First-principles data

## Rb2NaMoF6 (space group #225), gap: HSE06, wavelength: 589, thickness: 500
an independent-particle absorption spectrum (r²SCAN, shifted to HSE06's gap) results
calculated absorption onset relative to the band gap: 0.11 eV
polarization anisotropy of the absorption onset: 0.01 eV
optical absorption coefficient α at 589 nm: 0.00 per μm
photovoltaic efficiency limit for an absorber thickness of 500 nm: 0.0 %
refractive index at a wavelength of 589 nm: 1.50
birefringence at a wavelength of 589 nm: 0.000

## BiAu3S3 (space group #161)
HSE06 results
calculated energy gap: 1.71 eV